First-principles data

When a surface Mg atom (bonded to 5 O, and to O of the adsorbate; 1.1 Å below the adsorbate-free surface's top heavy atom; one of 3 alike) beside reacted atomic O (turned into HO2 (with OH from the slab, on Mg)) on hydroxylated (111)-oriented MgO slab with 13.1 bridged OH groups per nm² (coverage 1.09 × 10¹⁴ cm⁻²) is calculated with r2SCAN+rVV10 (remark: other products may be lower), the shortest Mg-O bond distance is 2.01 Å, the length of the longest magnesium–oxygen bond is 2.11 Å and the substrate–adsorbate bond distance d(Mg–O) is 2.02 Å.